Calculated properties

compound; space group; case; method; remark; result; experiment
cubic LaTe (lanthanum telluride); Pm-3m; (211)-oriented surface; DFT-PBE; -; work function 2.81 eV; -
rhombohedral ScMo6S8 (scandium molybdenum sulfide); R-3; (10-11)-oriented surface; DFT (r2SCAN); -; surface energy 0.47 J/m²; -
monoclinic LiBiCr2O8 (lithium bismuth chromium oxide); C2; (101)-oriented surface; HSE06, with the vacuum from r2SCAN+rVV10; -; "ionisation energy by HSE06 8.60 eV; electron affinity by HSE06 at the most stable face 5.58 eV"; -
monoclinic Cs6AcSc(AsO4)4; C2/m; -; DFT (r2SCAN); -; magnetic moment 0.00 μB per atom; -
Si: silicon with 1 B and 2 Zn added, and 1 Si removed, in charge state +1, structure b2821b; -; -; our DFT code (PBEsol); -; energy from the start -2.30 eV; -
Cu2ScAlO4; C2/m; -; hybrid DFT (HSE06); -; formation energy -2.31 eV per atom; -
orthorhombic TlMgCl3 (thallium magnesium chloride); Pnma; -; r2SCAN+rVV10; -; volume 25.0 Å³ per atom; -
trigonal ThSi2N2; P-3m1; -; hybrid DFT (HSE06); -; calculated least direct gap 0.24 eV; -
Os/Ru(0001) at −0.4% strain, 105 °C, 5 Pa; -; -; VASP (RPBE); counted from water less hydrogen; energy of adsorbed O 0.03 eV; -
threefold F in HfO2, 3 nm on 1.45 nm of SiO2 with a dipole of −0.14 V; -; -; HSE06 trap levels in a Markov noise model with charge-sheet steps; -; log10 of the telegraph noise in µV 2.25; -
tetragonal LiNb3O4 (lithium niobium oxide); P-4m2; (001)-oriented surface; DFT (r2SCAN); -; surface energy 1.28 J/m²; -
silicon (111) functionalized with a 2:1 mixed monolayer of bromine and NC; -; -; DFT-PBEsol; counted from the hydrogen-terminated face; added surface stress -0.284 N/m; -
defect chalcopyrite CdGa2Se4; I-4; -; G0W0 from r2SCAN; -; calculated band gap by G0W0 2.56 eV; band gap = 2.43 eV (defect chalcopyrite, 298 K)
hexagonal Mg6In2Sn intermetallic; P-62m; -; DFT (r2SCAN); -; magnetic moment 0.00 μB per atom; -
LiYTe2; I-42d; -; r2SCAN+rVV10; -; volume 36.5 Å³ per atom; -
Tl8Si3Te4Se6; C2; -; r2SCAN+rVV10; -; formation energy -0.40 eV per atom; -
norbergite-type Al3BO6; -; -; DFT (r2SCAN); -; "density 3.77 g/cm³; energy above competing phases 14 meV/atom; cohesive energy 6.53 eV/atom"; -
rhombohedral Al2V2Re2O15 (aluminum vanadium rhenium oxide); R-3m; -; NEVPT2; -; "energy of Cr³⁺'s ⁴T2 band 1.90 eV; energy of Cr³⁺'s ⁴T1(F) band 2.88 eV"; -
TiN/HfO2/SiO2 structure (t_HfO2 = 2.75 nm, t_SiO2 = 0.4 nm) whose cap, oxygen, contact and second planes respectively contain 2 Sc, 3 vacant site(s), 4 vacant site(s) and 1 O; -; -; Tsu-Esaki tunnelling with the PBEsol/HSE06 barrier and PBEsol band mass; -; log10 of the gate leakage -8.33 A/cm²; -
rhombohedral SnCO3; R-3c; -; DFT (r2SCAN); -; formation energy -1.30 eV per atom; -
vacancy-ordered double perovskite Cs2ZrBr6; Fm-3m; -; r2SCAN, averaged at 300 K; -; mean hole mass 1.69 mₑ; -
Y3SnC; Pm-3m; (100) surface; RPBE; on the Y2C side of (100), nearest to C and Y; barrier to splitting gaseous N2 in RPBE 0.14 eV; -
monoclinic Sr(H2PO2)2; C2/c; -; PBEsol, at the excited state's structure; -; depth of Ce³⁺'s 5d level below the conduction band 0.99 eV; -
K2CuRhCl6; C2/m; -; rev-vdW-DF2; -; magnetic moment 0.00 μB per atom; -
hexagonal GeNbS2; P-6m2; -; DFT (r2SCAN); -; magnetic moment 0.00 μB per atom; -
rhombohedral NaPaO3 (sodium protactinium oxide); R-3; -; r2SCAN+rVV10; -; formation energy -3.25 eV per atom; -
calcite LuBO3; R-3c; (01-12) surface; r2SCAN+rVV10; -; surface energy 1.32 J/m²; -
trigonal LaLuAg2Pb2 intermetallic; P3m1; -; DFT (r2SCAN); -; "density 10.14 g/cm³; energy above competing phases 1 meV/atom; cohesive energy 3.77 eV/atom; states at Fermi level 0.13 per eV per atom"; -
cubic SrCoO3; -; -; r2SCAN+U; -; formation energy -1.86 eV per atom; -
tetragonal BaRu2GeAs; I4mm; (001)-oriented surface, alternate slab termination; DFT (r2SCAN); -; surface energy 0.89 J/m²; -
PrMg2; I4/mmm; -; DFT (r2SCAN); -; "density 3.84 g/cm³; energy above competing phases 67 meV/atom; states at Fermi level 0.83 per eV per atom"; -
Heusler Fe2VAl; -; (110)-oriented surface; DFT (r2SCAN); -; adsorption energy of whole H2 in r2SCAN -0.28 eV; -